With DFT (PBEsol), we obtain for Hf randomly substituted for Ir in Ir (No. 225) (defect-to-lattice-site ratio 12.0:100) an RMS atomic displacement from lattice sites of 0.07 Å and a maximum principal strain relative to the perfect crystal at equal volume, in any cell, ±2 percentage points of 0.1 %.